First-principles data

DFT-r2SCAN gives YRu$_{2}$RhB$_{2}$ (Cmmm) (remark: metallic, and in good metals electrons carry most of the heat) an electronic thermal conductivity from the Wiedemann–Franz law at room temperature of 22 W/m·K, a K/μ of 1.95, a longitudinal sound velocity of 6.65 km s⁻¹, a transverse sound velocity of 3.67 km s⁻¹, a Debye sound velocity v$_{D}$ of 4.09 km s⁻¹, a Debye characteristic temperature of 517 K and a κ$_{min}$ of 1.4 W/m·K.
DFT-r2SCAN gives ZnSnP$_{14}$ (Pnma) a P 3p electron count per atom (filled states) of 3.4 and a band center ε_3p − E$_{VBM}$ of occupied P states of -3.95 eV.
r2SCAN shifted to the HSE06 gap predicts that MgVAsO$_{6}$ (P$\bar{3}$1c) has a long-wavelength limit of the optical refractive index n$_{∞}$ of 2.29, an optical dielectric constant of 5.25, a real part of the complex refractive index at 589 nm of 2.46, a long-wavelength refractive-index anisotropy of 0.222, a birefringence (λ = 589 nm) of 0.254 and an Abbe number of 8.7.
r2SCAN+rVV10 gives K$_{2}$InPuCl$_{6}$ (P2$_{1}$/c) a closest Pu–Cl contact distance of 2.71 Å, a closest In–Cl contact distance of 3.08 Å and a closest K–Cl contact distance of 3.10 Å.
DFT-r2SCAN gives La$_{2}$AgAu$_{4}$Al$_{3}$ (P$\bar{4}$m2) a V$_{zz}$(La) of -5.65 ×10²¹ V/m², an asymmetry parameter η of the La EFG tensor of 0.49, a magnitude of the La quadrupole coupling constant of 28.2 MHz, a highest La NQR frequency of 5.88 MHz, a V$_{zz}$(Ag) of 9.20 ×10²¹ V/m² and an asymmetry parameter η of the Ag EFG tensor of 0.00.
DFT-r2SCAN gives Rh$_{3}$Sb (Pm$\bar{3}$m) an absorption cross section per unit volume of a small sphere in water from 400 to 700 nm of 7.4 μm²/μm³ and an absorption cross section per unit volume of a small sphere in water from 700 to 1350 nm of 2.0 μm²/μm³.
DFT-r2SCAN predicts that TiRhZnAl (F$\bar{4}$3m) has a C$_{11}$ of 189 GPa, a C$_{12}$ of 156 GPa and a C$_{44}$ of 106 GPa.
DFT-r2SCAN predicts that LaNi$_{9}$Ge$_{4}$ (I4/mcm) has an interband part of Im ε(ω) at a photon energy of 0.5 eV of 120, an interband part of Im ε(ω) at a photon energy of 0.75 eV of 59, an interband part of Im ε(ω) at a photon energy of 1 eV of 31, an interband part of Im ε(ω) at a photon energy of 1.25 eV of 19, an interband part of Im ε(ω) at a photon energy of 1.5 eV of 16 and an interband part of Im ε(ω) at a photon energy of 2 eV of 16.
DFT-r2SCAN gives ZrPdCuAl (F-43m) a wavelength of the reflectance dip of 420 nm and a reflectance R(λ$_{dip}$) of 35 %.
DFT-r2SCAN gives La2MnCo2 (Immm) a largest sphere-integrated spin magnetic moment of 3.59 μB.
DFT-r2SCAN gives Ta$_{6}$C$_{5}$ (C2/m) a volume per atom of 12.0 Å³/atom.
DFT-r2SCAN predicts that Zr$_{6}$NbIn (Pm$\bar{3}$) has a bulk modulus B$_{0}$ of 101 GPa.